Computed values

TlLaSnCl$_6$ [#163]
functional: r2SCAN+rVV10
mean Bader charge (Tl): 0.79 e
mean Bader charge (La): 2.11 e
mean Bader charge (Sn): 1.36 e
mean Bader charge (Cl): -0.71 e

ScAg$_8$Zn$_2$ [#12]
functional: r2SCAN
mean Bader charge (Sc): 1.60 e
mean Bader charge (Ag): -0.28 e
mean Bader charge (Zn): 0.30 e

CrRu$_2$ [#12]
functional: r2SCAN
mean Bader charge (Cr): 0.74 e
mean Bader charge (Ru): -0.37 e

Ba$_3$ScP$_3$ [#14]
functional: r2SCAN+rVV10
mean Bader charge (Ba): 1.33 e
mean Bader charge (Sc): 1.62 e
mean Bader charge (P): -1.88 e

K$_3$Sb$_2$(NO$_3$)$_2$F$_7$ [#12]
functional: r2SCAN
mean Bader charge (K): 0.91 e
mean Bader charge (Sb): 2.20 e
mean Bader charge (N): 0.89 e
mean Bader charge (O): -0.59 e
mean Bader charge (F): -0.76 e

Ra2CoReO6 [Fm-3m]
functional: r2SCAN+U
mean Bader charge (Ra): 1.64 e
mean Bader charge (Co): 1.40 e
mean Bader charge (Re): 2.77 e
mean Bader charge (O): -1.24 e

Y$_6$AuS$_5$ [#12]
functional: r2SCAN
mean Bader charge (Y): 1.76 e
mean Bader charge (Au): -2.28 e
mean Bader charge (S): -1.66 e

RuPtGa$_2$ [#123]
functional: r2SCAN
mean Bader charge (Ru): -0.58 e
mean Bader charge (Pt): -0.87 e
mean Bader charge (Ga): 0.72 e